Calculations on an In atom (bonded to 4 O; to 5 O without the defect; 2.88 Å from the defect) at an O vacancy (charge 0; the missing O was bonded to 3 In and 1 Zn; nearest metals In at 1.7 Å, Zn at 2.0 Å, In at 2.5 Å, In at 2.9 Å and In at 2.9 Å) in a-InGaZnO4 at a low density of 5.53 g/cm³ with HSE06 on r2SCAN geometries (remark: such values missed their lab check, which had only other elements; a learned potential made the glass; the sign means little, as η is near 1) yield a quadrupole coupling C_Q of ¹¹⁵In of -231 MHz.